r2SCAN meta-GGA predicts that an O atom (bonded to 1 In, 1 Ga and 1 Zn at 1.93 to 2.07 Å) in am-InGaZnO4 (defect-free quenched configuration #5) (remark: such values missed their lab check; a learned potential made the glass; the sign means little, as η is near 1) has a nuclear quadrupole coupling constant C_Q of ¹⁷O of 3.11 MHz and a quadrupolar asymmetry of 0.99.